Simulation summary

TcZr₂H₆ (space group I4/mmm) by DFT (r2SCAN) => decomposition energy ΔEd (compound minus competing phases) 27 meV/atom, N(EF) 0.23 per eV per atom